When a vanadium substitutional on niobium in tetragonal Na$_2$NbF$_6$ (#136) (1 out of 4) is calculated with r²SCAN+D3(BJ)-ATM (remark: doubtful: the cell isn't fully relaxed), the substitutional energy is -2.24 eV. When an aluminum substitutional on copper (Al$_\text{Cu}$) (4-fold site) in mcbirneyite (copper(II) orthovanadate) (1 out of 6) is calculated with GAM (remark: doubtful: it includes the strain energy of another functional's geometry), the substitutional energy is -4.24 eV.